1. a-InGaZnO4 at a low density of 5.53 g/cm³, Zn atom (bonded to 4 O; 3.36 Å from the defect) at an O vacancy (charge +2; the missing O was bonded to 1 In and 2 Ga; nearest metals In at 2.1 Å, Ga at 2.6 Å, Ga at 2.6 Å, In at 3.3 Å and Zn at 3.4 Å): r2SCAN (remark: not checked against measurements; a learned potential made the glass; without the cell's charged background, about 0.2 eV higher per unit of positive charge; with the core hole its sign may differ) initial-state contribution to the Zn 1s binding energy shift from the average over Zn atoms in the defect-free film -0.17 eV, initial-state ΔBE(Zn 1s) vs. the same atom without the defect -0.14 eV